formula; space group; case; functional; VBM depth below vacuum [eV]
Si3N4; -; film, in (0001) orientation,, about 7 Å thick, with P for the outermost N; PBE+D3(BJ); 5.80
SnGe2S3; P3m1; (11-20) surface, 7.7 Å film; GGA-PBE; 4.70